reaction Ti(C6H6)2* → Ti(cyclo[CCHCHCHCHCH])(C6H6)* + H* on Si-terminated C54-TiSi2(111) precovered with 15.4 Si per nm², 1.82 nm² cell | rev-vdW-DF2 (remark: this method missed its lab check on clean surfaces' barriers; the barrier may be too high, as the path starts above the reactants' lowest state; the layer is metastable; the barrier may be too low, as DFT didn't follow the whole path) | energy of the transition state relative to the gas-phase reactant: -0.69 eV